First-principles data

fcc Al, at 10 GPa | r2SCAN | density of states N(E) averaged over approximately E_F ± 0.2 eV: 0.312 states/eV per atom | average band velocity magnitude at E_F: 15.85 10⁵ m/s
Nb₂InC MAX phase | PBE | density of states N(E) averaged over approximately E_F ± 0.2 eV: 0.440 states/eV per atom